Calculated properties

## Li2HfSb2 (space group P-3m1), temperature: 300, grain: 50
Boltzmann equation in PET-MAD, on a structure that the potential relaxed and DFT didn't results
mean lattice thermal conductivity κ_L at room temperature (BTE, machine learning potential): 3.63 W/(m K)
MLIP-BTE lattice thermal conductivity κ_L in the best-conducting direction at room temperature: 3.71 W/(m K)
lattice thermal conductivity along the least conductive direction at room temperature (BTE, machine-learned potential): 3.47 W/(m K)
anisotropy factor κ_lat(max)/κ_lat(min) at room temperature from the BTE with MLIP force constants: 1.07
orientation-averaged phonon thermal conductivity at room temperature excluding phonon-isotope scattering (BTE with MLIP force constants): 3.68 W/(m K)
average phonon linewidth as a percentage of frequency at room temperature from a BTE calculation with a machine learning potential (MLP): 1.3 %

## FePS (space group P2_1/c), temperature: 300, grain: 50
Boltzmann equation in PET-MAD (on a structure that the potential relaxed and DFT didn't) results
mean lattice thermal conductivity κ_L at room temperature (BTE, machine learning potential): 69.80 W/(m K)
MLIP-BTE lattice thermal conductivity κ_L in the best-conducting direction at room temperature: 72.10 W/(m K)
lattice thermal conductivity along the least conductive direction at room temperature (BTE, machine-learned potential): 66.9 W/(m K)
anisotropy factor κ_lat(max)/κ_lat(min) at room temperature from the BTE with MLIP force constants: 1.08
orientation-averaged phonon thermal conductivity at room temperature excluding phonon-isotope scattering (BTE with MLIP force constants): 73.60 W/(m K)
average phonon linewidth as a percentage of frequency at room temperature from a BTE calculation with a machine learning potential (MLP): 0.1 %

## CaRh2SnO6 (space group C2/m), temperature: 300
Boltzmann equation in PET-MAD, on a structure that the potential relaxed and DFT didn't results
mean lattice thermal conductivity κ_L at room temperature (BTE, machine learning potential): 15.24 W/(m K)
MLIP-BTE lattice thermal conductivity κ_L in the best-conducting direction at room temperature: 22.06 W/(m K)
lattice thermal conductivity along the least conductive direction at room temperature (BTE, machine-learned potential): 4.93 W/(m K)
anisotropy factor κ_lat(max)/κ_lat(min) at room temperature from the BTE with MLIP force constants: 4.48
orientation-averaged phonon thermal conductivity at room temperature excluding phonon-isotope scattering (BTE with MLIP force constants): 15.56 W/(m K)
average phonon linewidth as a percentage of frequency at room temperature from a BTE calculation with a machine learning potential (MLP): 1.0 %

## post-perovskite CaSnO3, temperature: 300
Boltzmann equation in PET-MAD (on a structure that the potential relaxed and DFT didn't) results
mean lattice thermal conductivity κ_L at room temperature (BTE, machine learning potential): 12.90 W/(m K)
MLIP-BTE lattice thermal conductivity κ_L in the best-conducting direction at room temperature: 18.00 W/(m K)
lattice thermal conductivity along the least conductive direction at room temperature (BTE, machine-learned potential): 7.80 W/(m K)
anisotropy factor κ_lat(max)/κ_lat(min) at room temperature from the BTE with MLIP force constants: 2.30
orientation-averaged phonon thermal conductivity at room temperature excluding phonon-isotope scattering (BTE with MLIP force constants): 13.20 W/(m K)
average phonon linewidth as a percentage of frequency at room temperature from a BTE calculation with a machine learning potential (MLP): 1.5 %
measured: CaSnO3 (Pnma): thermal conductivity = 0.0333 W/(cm K), or 3.33 W/(m K) (ceramic, 338.6 K, sample density 5.08 g/cm3, water absorption 0.57%, longitudinal heat flow)

## GeSi3 (space group I-42d), temperature: 300
Boltzmann equation in PET-OMAD (on a structure that the potential relaxed and DFT didn't) results
mean lattice thermal conductivity κ_L at room temperature (BTE, machine learning potential): 53.20 W/(m K)
MLIP-BTE lattice thermal conductivity κ_L in the best-conducting direction at room temperature: 54.00 W/(m K)
lattice thermal conductivity along the least conductive direction at room temperature (BTE, machine-learned potential): 51.6 W/(m K)
anisotropy factor κ_lat(max)/κ_lat(min) at room temperature from the BTE with MLIP force constants: 1.05
orientation-averaged phonon thermal conductivity at room temperature excluding phonon-isotope scattering (BTE with MLIP force constants): 57.00 W/(m K)
average phonon linewidth as a percentage of frequency at room temperature from a BTE calculation with a machine learning potential (MLP): 0.5 %
measured: Si0.75Ge0.25 (alloy, amorphous): thermal conductivity = 0.76 W/(m K) (film, differential 3-omega)

## AgCu2TaSe4 (space group P-42m), temperature: 300
Boltzmann equation in PET-MAD, on a structure that the potential relaxed and DFT didn't results
mean lattice thermal conductivity κ_L at room temperature (BTE, machine learning potential): 1.48 W/(m K)
MLIP-BTE lattice thermal conductivity κ_L in the best-conducting direction at room temperature: 1.57 W/(m K)
lattice thermal conductivity along the least conductive direction at room temperature (BTE, machine-learned potential): 1.30 W/(m K)
anisotropy factor κ_lat(max)/κ_lat(min) at room temperature from the BTE with MLIP force constants: 1.21
orientation-averaged phonon thermal conductivity at room temperature excluding phonon-isotope scattering (BTE with MLIP force constants): 1.48 W/(m K)
average phonon linewidth as a percentage of frequency at room temperature from a BTE calculation with a machine learning potential (MLP): 3.2 %

## ferroelectric orthorhombic ZrO2, temperature: 300
Boltzmann equation in PET-OMAD (on a structure that the potential relaxed and DFT didn't) results
mean lattice thermal conductivity κ_L at room temperature (BTE, machine learning potential): 8.40 W/(m K)
MLIP-BTE lattice thermal conductivity κ_L in the best-conducting direction at room temperature: 8.70 W/(m K)
lattice thermal conductivity along the least conductive direction at room temperature (BTE, machine-learned potential): 7.80 W/(m K)
anisotropy factor κ_lat(max)/κ_lat(min) at room temperature from the BTE with MLIP force constants: 1.12
orientation-averaged phonon thermal conductivity at room temperature excluding phonon-isotope scattering (BTE with MLIP force constants): 8.40 W/(m K)
average phonon linewidth as a percentage of frequency at room temperature from a BTE calculation with a machine learning potential (MLP): 1.9 %
measured: ZrO2 (phase not stated): thermal conductivity = 2 W/(m K) (ceramic, stabilised)

## CaIBr (space group P21/c), temperature: 300
Boltzmann equation in PET-MAD, on a structure that the potential relaxed and DFT didn't results
mean lattice thermal conductivity κ_L at room temperature (BTE, machine learning potential): 0.91 W/(m K)
MLIP-BTE lattice thermal conductivity κ_L in the best-conducting direction at room temperature: 1.00 W/(m K)
lattice thermal conductivity along the least conductive direction at room temperature (BTE, machine-learned potential): 0.79 W/(m K)
anisotropy factor κ_lat(max)/κ_lat(min) at room temperature from the BTE with MLIP force constants: 1.27
orientation-averaged phonon thermal conductivity at room temperature excluding phonon-isotope scattering (BTE with MLIP force constants): 0.91 W/(m K)
average phonon linewidth as a percentage of frequency at room temperature from a BTE calculation with a machine learning potential (MLP): 5.2 %

## Zr3N2I4 (space group P3m1), temperature: 300
Boltzmann equation in PET-MAD, on a structure that the potential relaxed and DFT didn't results
mean lattice thermal conductivity κ_L at room temperature (BTE, machine learning potential): 8.69 W/(m K)
MLIP-BTE lattice thermal conductivity κ_L in the best-conducting direction at room temperature: 12.71 W/(m K)
lattice thermal conductivity along the least conductive direction at room temperature (BTE, machine-learned potential): 0.64 W/(m K)
anisotropy factor κ_lat(max)/κ_lat(min) at room temperature from the BTE with MLIP force constants: 19.82
orientation-averaged phonon thermal conductivity at room temperature excluding phonon-isotope scattering (BTE with MLIP force constants): 8.75 W/(m K)
average phonon linewidth as a percentage of frequency at room temperature from a BTE calculation with a machine learning potential (MLP): 1.3 %

## CsRb2Li3Sb2 (space group R-3m), temperature: 300
Boltzmann equation in PET-OMat, on a structure that the potential relaxed and DFT didn't results
mean lattice thermal conductivity κ_L at room temperature (BTE, machine learning potential): 0.54 W/(m K)
MLIP-BTE lattice thermal conductivity κ_L in the best-conducting direction at room temperature: 0.61 W/(m K)
lattice thermal conductivity along the least conductive direction at room temperature (BTE, machine-learned potential): 0.39 W/(m K)
anisotropy factor κ_lat(max)/κ_lat(min) at room temperature from the BTE with MLIP force constants: 1.56
orientation-averaged phonon thermal conductivity at room temperature excluding phonon-isotope scattering (BTE with MLIP force constants): 0.57 W/(m K)
average phonon linewidth as a percentage of frequency at room temperature from a BTE calculation with a machine learning potential (MLP): 7.2 %

## La2ThO4Te (space group P4/mmm), temperature: 300
Boltzmann equation in PET-MAD, on a structure that the potential relaxed and DFT didn't results
mean lattice thermal conductivity κ_L at room temperature (BTE, machine learning potential): 7.33 W/(m K)
MLIP-BTE lattice thermal conductivity κ_L in the best-conducting direction at room temperature: 9.00 W/(m K)
lattice thermal conductivity along the least conductive direction at room temperature (BTE, machine-learned potential): 3.98 W/(m K)
anisotropy factor κ_lat(max)/κ_lat(min) at room temperature from the BTE with MLIP force constants: 2.26
orientation-averaged phonon thermal conductivity at room temperature excluding phonon-isotope scattering (BTE with MLIP force constants): 7.48 W/(m K)
average phonon linewidth as a percentage of frequency at room temperature from a BTE calculation with a machine learning potential (MLP): 1.9 %

## Rb2Pd3Se4 (space group Fddd), temperature: 300
Boltzmann equation in PET-MAD, on a structure that the potential relaxed and DFT didn't results
mean lattice thermal conductivity κ_L at room temperature (BTE, machine learning potential): 0.87 W/(m K)
MLIP-BTE lattice thermal conductivity κ_L in the best-conducting direction at room temperature: 1.24 W/(m K)
lattice thermal conductivity along the least conductive direction at room temperature (BTE, machine-learned potential): 0.23 W/(m K)
anisotropy factor κ_lat(max)/κ_lat(min) at room temperature from the BTE with MLIP force constants: 5.28
orientation-averaged phonon thermal conductivity at room temperature excluding phonon-isotope scattering (BTE with MLIP force constants): 0.89 W/(m K)
average phonon linewidth as a percentage of frequency at room temperature from a BTE calculation with a machine learning potential (MLP): 2.4 %

## NaZnAs (space group F-43m), temperature: 300, grain: 50
Boltzmann equation in PET-MAD, on a structure that the potential relaxed and DFT didn't results
mean lattice thermal conductivity κ_L at room temperature (BTE, machine learning potential): 1.58 W/(m K)
MLIP-BTE lattice thermal conductivity κ_L in the best-conducting direction at room temperature: 1.58 W/(m K)
lattice thermal conductivity along the least conductive direction at room temperature (BTE, machine-learned potential): 1.58 W/(m K)
anisotropy factor κ_lat(max)/κ_lat(min) at room temperature from the BTE with MLIP force constants: 1.00
orientation-averaged phonon thermal conductivity at room temperature excluding phonon-isotope scattering (BTE with MLIP force constants): 1.59 W/(m K)
average phonon linewidth as a percentage of frequency at room temperature from a BTE calculation with a machine learning potential (MLP): 5.8 %

## LuYSc2O6 (space group Pmn21), temperature: 300
Boltzmann equation in PET-MAD, on a structure that the potential relaxed and DFT didn't results
mean lattice thermal conductivity κ_L at room temperature (BTE, machine learning potential): 2.81 W/(m K)
MLIP-BTE lattice thermal conductivity κ_L in the best-conducting direction at room temperature: 3.24 W/(m K)
lattice thermal conductivity along the least conductive direction at room temperature (BTE, machine-learned potential): 2.43 W/(m K)
anisotropy factor κ_lat(max)/κ_lat(min) at room temperature from the BTE with MLIP force constants: 1.33
orientation-averaged phonon thermal conductivity at room temperature excluding phonon-isotope scattering (BTE with MLIP force constants): 2.81 W/(m K)
average phonon linewidth as a percentage of frequency at room temperature from a BTE calculation with a machine learning potential (MLP): 3.4 %

## NiOsSb4 (space group P2/m), temperature: 300
Boltzmann equation in PET-OMat, on a structure that the potential relaxed and DFT didn't results
mean lattice thermal conductivity κ_L at room temperature (BTE, machine learning potential): 5.82 W/(m K)
MLIP-BTE lattice thermal conductivity κ_L in the best-conducting direction at room temperature: 7.22 W/(m K)
lattice thermal conductivity along the least conductive direction at room temperature (BTE, machine-learned potential): 3.62 W/(m K)
anisotropy factor κ_lat(max)/κ_lat(min) at room temperature from the BTE with MLIP force constants: 2.00
orientation-averaged phonon thermal conductivity at room temperature excluding phonon-isotope scattering (BTE with MLIP force constants): 5.87 W/(m K)
average phonon linewidth as a percentage of frequency at room temperature from a BTE calculation with a machine learning potential (MLP): 1.4 %

## HgZrP2O8 (space group I-4m2), temperature: 300
Boltzmann equation in PET-MAD (on a structure that the potential relaxed and DFT didn't) results
mean lattice thermal conductivity κ_L at room temperature (BTE, machine learning potential): 5.40 W/(m K)
MLIP-BTE lattice thermal conductivity κ_L in the best-conducting direction at room temperature: 7.20 W/(m K)
lattice thermal conductivity along the least conductive direction at room temperature (BTE, machine-learned potential): 4.50 W/(m K)
anisotropy factor κ_lat(max)/κ_lat(min) at room temperature from the BTE with MLIP force constants: 1.60
orientation-averaged phonon thermal conductivity at room temperature excluding phonon-isotope scattering (BTE with MLIP force constants): 5.50 W/(m K)
average phonon linewidth as a percentage of frequency at room temperature from a BTE calculation with a machine learning potential (MLP): 1.8 %

## Li2ZnMo2N4 (space group R-3m), temperature: 300
Boltzmann equation in PET-MAD, on a structure that the potential relaxed and DFT didn't results
mean lattice thermal conductivity κ_L at room temperature (BTE, machine learning potential): 21.13 W/(m K)
MLIP-BTE lattice thermal conductivity κ_L in the best-conducting direction at room temperature: 30.46 W/(m K)
lattice thermal conductivity along the least conductive direction at room temperature (BTE, machine-learned potential): 2.49 W/(m K)
anisotropy factor κ_lat(max)/κ_lat(min) at room temperature from the BTE with MLIP force constants: 12.25
orientation-averaged phonon thermal conductivity at room temperature excluding phonon-isotope scattering (BTE with MLIP force constants): 24.87 W/(m K)
average phonon linewidth as a percentage of frequency at room temperature from a BTE calculation with a machine learning potential (MLP): 0.7 %

## BaAl2F8 (space group C2/m), temperature: 300
Boltzmann equation in PET-OMAD (on a structure that the potential relaxed and DFT didn't) results
mean lattice thermal conductivity κ_L at room temperature (BTE, machine learning potential): 2.20 W/(m K)
MLIP-BTE lattice thermal conductivity κ_L in the best-conducting direction at room temperature: 3.00 W/(m K)
lattice thermal conductivity along the least conductive direction at room temperature (BTE, machine-learned potential): 0.80 W/(m K)
anisotropy factor κ_lat(max)/κ_lat(min) at room temperature from the BTE with MLIP force constants: 3.55
orientation-averaged phonon thermal conductivity at room temperature excluding phonon-isotope scattering (BTE with MLIP force constants): 2.20 W/(m K)
average phonon linewidth as a percentage of frequency at room temperature from a BTE calculation with a machine learning potential (MLP): 6.7 %

## MgSc2Te4 (space group Fd-3m), temperature: 300, grain: 50
Boltzmann equation in PET-MAD, on a structure that the potential relaxed and DFT didn't results
mean lattice thermal conductivity κ_L at room temperature (BTE, machine learning potential): 4.18 W/(m K)
MLIP-BTE lattice thermal conductivity κ_L in the best-conducting direction at room temperature: 4.18 W/(m K)
lattice thermal conductivity along the least conductive direction at room temperature (BTE, machine-learned potential): 4.18 W/(m K)
anisotropy factor κ_lat(max)/κ_lat(min) at room temperature from the BTE with MLIP force constants: 1.00
orientation-averaged phonon thermal conductivity at room temperature excluding phonon-isotope scattering (BTE with MLIP force constants): 4.26 W/(m K)
average phonon linewidth as a percentage of frequency at room temperature from a BTE calculation with a machine learning potential (MLP): 1.2 %

## LaOCl (space group P4/nmm), temperature: 300
Boltzmann equation in PET-MAD, on a structure that the potential relaxed and DFT didn't results
mean lattice thermal conductivity κ_L at room temperature (BTE, machine learning potential): 5.99 W/(m K)
MLIP-BTE lattice thermal conductivity κ_L in the best-conducting direction at room temperature: 8.04 W/(m K)
lattice thermal conductivity along the least conductive direction at room temperature (BTE, machine-learned potential): 1.90 W/(m K)
anisotropy factor κ_lat(max)/κ_lat(min) at room temperature from the BTE with MLIP force constants: 4.22
orientation-averaged phonon thermal conductivity at room temperature excluding phonon-isotope scattering (BTE with MLIP force constants): 6.05 W/(m K)
average phonon linewidth as a percentage of frequency at room temperature from a BTE calculation with a machine learning potential (MLP): 1.7 %

## La4O5Se (space group P-3m1), temperature: 300
Boltzmann equation in PET-MAD, on a structure that the potential relaxed and DFT didn't results
mean lattice thermal conductivity κ_L at room temperature (BTE, machine learning potential): 2.24 W/(m K)
MLIP-BTE lattice thermal conductivity κ_L in the best-conducting direction at room temperature: 2.47 W/(m K)
lattice thermal conductivity along the least conductive direction at room temperature (BTE, machine-learned potential): 1.77 W/(m K)
anisotropy factor κ_lat(max)/κ_lat(min) at room temperature from the BTE with MLIP force constants: 1.39
orientation-averaged phonon thermal conductivity at room temperature excluding phonon-isotope scattering (BTE with MLIP force constants): 2.26 W/(m K)
average phonon linewidth as a percentage of frequency at room temperature from a BTE calculation with a machine learning potential (MLP): 4.1 %

## MgSb2O6 (space group P-31m), temperature: 300
Boltzmann equation in PET-MAD (on a structure that the potential relaxed and DFT didn't) results
mean lattice thermal conductivity κ_L at room temperature (BTE, machine learning potential): 12.10 W/(m K)
MLIP-BTE lattice thermal conductivity κ_L in the best-conducting direction at room temperature: 14.60 W/(m K)
lattice thermal conductivity along the least conductive direction at room temperature (BTE, machine-learned potential): 7.00 W/(m K)
anisotropy factor κ_lat(max)/κ_lat(min) at room temperature from the BTE with MLIP force constants: 2.07
orientation-averaged phonon thermal conductivity at room temperature excluding phonon-isotope scattering (BTE with MLIP force constants): 12.20 W/(m K)
average phonon linewidth as a percentage of frequency at room temperature from a BTE calculation with a machine learning potential (MLP): 1.3 %

## BaCd2P2 (space group P-3m1), temperature: 300
Boltzmann equation in PET-MAD, on a structure that the potential relaxed and DFT didn't results
mean lattice thermal conductivity κ_L at room temperature (BTE, machine learning potential): 5.47 W/(m K)
MLIP-BTE lattice thermal conductivity κ_L in the best-conducting direction at room temperature: 5.91 W/(m K)
lattice thermal conductivity along the least conductive direction at room temperature (BTE, machine-learned potential): 4.58 W/(m K)
anisotropy factor κ_lat(max)/κ_lat(min) at room temperature from the BTE with MLIP force constants: 1.29
orientation-averaged phonon thermal conductivity at room temperature excluding phonon-isotope scattering (BTE with MLIP force constants): 5.70 W/(m K)
average phonon linewidth as a percentage of frequency at room temperature from a BTE calculation with a machine learning potential (MLP): 1.2 %

## YBO3 (space group R-3c), temperature: 300
Boltzmann equation in PET-MAD, on a structure that the potential relaxed and DFT didn't results
mean lattice thermal conductivity κ_L at room temperature (BTE, machine learning potential): 6.91 W/(m K)
MLIP-BTE lattice thermal conductivity κ_L in the best-conducting direction at room temperature: 7.28 W/(m K)
lattice thermal conductivity along the least conductive direction at room temperature (BTE, machine-learned potential): 6.73 W/(m K)
anisotropy factor κ_lat(max)/κ_lat(min) at room temperature from the BTE with MLIP force constants: 1.08
orientation-averaged phonon thermal conductivity at room temperature excluding phonon-isotope scattering (BTE with MLIP force constants): 7.00 W/(m K)
average phonon linewidth as a percentage of frequency at room temperature from a BTE calculation with a machine learning potential (MLP): 1.9 %

## RaZnAsF (space group P4/nmm), temperature: 300
Boltzmann equation in PET-MAD, on a structure that the potential relaxed and DFT didn't results
mean lattice thermal conductivity κ_L at room temperature (BTE, machine learning potential): 2.72 W/(m K)
MLIP-BTE lattice thermal conductivity κ_L in the best-conducting direction at room temperature: 3.33 W/(m K)
lattice thermal conductivity along the least conductive direction at room temperature (BTE, machine-learned potential): 1.50 W/(m K)
anisotropy factor κ_lat(max)/κ_lat(min) at room temperature from the BTE with MLIP force constants: 2.22
orientation-averaged phonon thermal conductivity at room temperature excluding phonon-isotope scattering (BTE with MLIP force constants): 2.73 W/(m K)
average phonon linewidth as a percentage of frequency at room temperature from a BTE calculation with a machine learning potential (MLP): 2.7 %

## CdBeF4 (space group I4_1/a), temperature: 300
Boltzmann equation in PET-MAD, on a structure that the potential relaxed and DFT didn't results
mean lattice thermal conductivity κ_L at room temperature (BTE, machine learning potential): 3.45 W/(m K)
MLIP-BTE lattice thermal conductivity κ_L in the best-conducting direction at room temperature: 4.05 W/(m K)
lattice thermal conductivity along the least conductive direction at room temperature (BTE, machine-learned potential): 2.23 W/(m K)
anisotropy factor κ_lat(max)/κ_lat(min) at room temperature from the BTE with MLIP force constants: 1.82
orientation-averaged phonon thermal conductivity at room temperature excluding phonon-isotope scattering (BTE with MLIP force constants): 3.46 W/(m K)
average phonon linewidth as a percentage of frequency at room temperature from a BTE calculation with a machine learning potential (MLP): 2.9 %

## TlCuSnS3 (space group P-31m), temperature: 300
Boltzmann equation in PET-MAD, on a structure that the potential relaxed and DFT didn't results
mean lattice thermal conductivity κ_L at room temperature (BTE, machine learning potential): 0.97 W/(m K)
MLIP-BTE lattice thermal conductivity κ_L in the best-conducting direction at room temperature: 1.19 W/(m K)
lattice thermal conductivity along the least conductive direction at room temperature (BTE, machine-learned potential): 0.54 W/(m K)
anisotropy factor κ_lat(max)/κ_lat(min) at room temperature from the BTE with MLIP force constants: 2.23
orientation-averaged phonon thermal conductivity at room temperature excluding phonon-isotope scattering (BTE with MLIP force constants): 0.99 W/(m K)
average phonon linewidth as a percentage of frequency at room temperature from a BTE calculation with a machine learning potential (MLP): 4.2 %

## BaIn2Te4 (space group Cccm), temperature: 300
Boltzmann equation in PET-MAD, on a structure that the potential relaxed and DFT didn't results
mean lattice thermal conductivity κ_L at room temperature (BTE, machine learning potential): 1.21 W/(m K)
MLIP-BTE lattice thermal conductivity κ_L in the best-conducting direction at room temperature: 1.61 W/(m K)
lattice thermal conductivity along the least conductive direction at room temperature (BTE, machine-learned potential): 1.00 W/(m K)
anisotropy factor κ_lat(max)/κ_lat(min) at room temperature from the BTE with MLIP force constants: 1.61
orientation-averaged phonon thermal conductivity at room temperature excluding phonon-isotope scattering (BTE with MLIP force constants): 1.21 W/(m K)
average phonon linewidth as a percentage of frequency at room temperature from a BTE calculation with a machine learning potential (MLP): 1.9 %

## AgIn3Ga2O8 (space group R-3m), temperature: 300
Boltzmann equation in PET-MAD, on a structure that the potential relaxed and DFT didn't results
mean lattice thermal conductivity κ_L at room temperature (BTE, machine learning potential): 12.52 W/(m K)
MLIP-BTE lattice thermal conductivity κ_L in the best-conducting direction at room temperature: 14.53 W/(m K)
lattice thermal conductivity along the least conductive direction at room temperature (BTE, machine-learned potential): 8.50 W/(m K)
anisotropy factor κ_lat(max)/κ_lat(min) at room temperature from the BTE with MLIP force constants: 1.71
orientation-averaged phonon thermal conductivity at room temperature excluding phonon-isotope scattering (BTE with MLIP force constants): 12.65 W/(m K)
average phonon linewidth as a percentage of frequency at room temperature from a BTE calculation with a machine learning potential (MLP): 2.2 %

## RbZn2ScS4 (space group P-3m1), temperature: 300
Boltzmann equation in PET-MAD, on a structure that the potential relaxed and DFT didn't results
mean lattice thermal conductivity κ_L at room temperature (BTE, machine learning potential): 5.99 W/(m K)
MLIP-BTE lattice thermal conductivity κ_L in the best-conducting direction at room temperature: 7.26 W/(m K)
lattice thermal conductivity along the least conductive direction at room temperature (BTE, machine-learned potential): 3.43 W/(m K)
anisotropy factor κ_lat(max)/κ_lat(min) at room temperature from the BTE with MLIP force constants: 2.12
orientation-averaged phonon thermal conductivity at room temperature excluding phonon-isotope scattering (BTE with MLIP force constants): 6.11 W/(m K)
average phonon linewidth as a percentage of frequency at room temperature from a BTE calculation with a machine learning potential (MLP): 1.8 %

## InGaO3 (space group P6_3/mmc), temperature: 300
Boltzmann equation in PET-MAD, on a structure that the potential relaxed and DFT didn't results
mean lattice thermal conductivity κ_L at room temperature (BTE, machine learning potential): 22.39 W/(m K)
MLIP-BTE lattice thermal conductivity κ_L in the best-conducting direction at room temperature: 24.41 W/(m K)
lattice thermal conductivity along the least conductive direction at room temperature (BTE, machine-learned potential): 18.34 W/(m K)
anisotropy factor κ_lat(max)/κ_lat(min) at room temperature from the BTE with MLIP force constants: 1.33
orientation-averaged phonon thermal conductivity at room temperature excluding phonon-isotope scattering (BTE with MLIP force constants): 22.52 W/(m K)
average phonon linewidth as a percentage of frequency at room temperature from a BTE calculation with a machine learning potential (MLP): 1.5 %

## CdSnF6 (space group R-3), temperature: 300
Boltzmann equation in PET-MAD, on a structure that the potential relaxed and DFT didn't results
mean lattice thermal conductivity κ_L at room temperature (BTE, machine learning potential): 2.36 W/(m K)
MLIP-BTE lattice thermal conductivity κ_L in the best-conducting direction at room temperature: 2.97 W/(m K)
lattice thermal conductivity along the least conductive direction at room temperature (BTE, machine-learned potential): 2.05 W/(m K)
anisotropy factor κ_lat(max)/κ_lat(min) at room temperature from the BTE with MLIP force constants: 1.45
orientation-averaged phonon thermal conductivity at room temperature excluding phonon-isotope scattering (BTE with MLIP force constants): 2.36 W/(m K)
average phonon linewidth as a percentage of frequency at room temperature from a BTE calculation with a machine learning potential (MLP): 5.1 %